Simulation summary

Task: estimate the r2SCAN+U+rVV10 result for hexagonal potassium molybdenum chloride K3Mo2Cl9 (space group P6_3/m).
Answer: largest atom-resolved magnetic moment 2.04 Bohr magnetons, μ_0M_s 0.00 T and energy by which FM order is favored over the best competing order -62 meV per magnetic atom

Task: estimate the r²SCAN result for tetragonal intermetallic AuIn5Bi (space group I4mm).
Answer: heat of formation -0.09 eV/atom

Task: estimate the r2SCAN+rVV10 result for monoclinic scandium chloride Sc2Cl3 (space group C2/m).
Answer: total magnetic moment per atom 0.00 Bohr magnetons per atom

Task: estimate the r²SCAN result for tetragonal strontium rhodium silicide SrRh2Si2 (space group I4/mmm) (NM calculation).
Answer: shear modulus 71 GPa and elastic modulus 170 GPa